DFT results

- TaO₂ (110) deposited on cubic PbTiO₃ (100): r²SCAN+rVV10 (remark: this method failed a lab check: work of separation) work of separation 1.94 J/m²
- BiCuS₂ (001) deposited on Sn₂S₃ (001): r²SCAN+rVV10 work of separation 0.281 J/m², shortest distance across 2.34 Å, interface dipole 0.231 eV
- SrHBr (001)/ZnSnSb₂ (100) heterointerface: r²SCAN+rVV10 with HSE06 band edges valence offset (film less substrate) -2.49 eV, conduction offset (film less substrate) 1.92 eV
- Ga₀.₆₈₇₅In₀.₃₁₂₅Sb/AlSb heterojunction grown on In₀.₂₅Al₀.₇₅Sb(001): HSE06+SOC electron barrier from the first layer into the second 0.690 eV, hole barrier from the first layer into the second 0.426 eV, theoretical first layer's gap 0.255 eV, theoretical second layer's gap 1.37 eV